| Compound | Case | Functional | Remark | Energy relative to AbC AccA stacking [meV per unit cell] | van der Waals gap (distance between facing atomic planes) [Å] | Electrostatic potential difference (vacuum above minus vacuum below) [mV] |
|---|---|---|---|---|---|---|
| antiparallel bilayer of GaSe-type AlS on HfS2 midway between AbC AccA and AbC BaaB stacking | stacking sequence read from the bottom up, capital letters denote anions, lattice-matched by strain | r²SCAN+rVV10 | not checked against measurements | 16.64 | 3.245 | 49.5 |